Simulation summary

We ran MS-PBEl on a neutral H interstitial in InGa5Al2N8 (C222) (32-atom cell, from the pure elements) (remark: doubtful: it includes the strain energy of another functional's geometry) and found that its defect formation energy is 2.95 eV.

We ran HSE06 on a (110)-oriented slab of MgZrZn<sub>2</sub> intermetallic (about 9 Å thick) and found that its density of states within about 0.2 eV of the Fermi level is 0.482 states/eV per atom.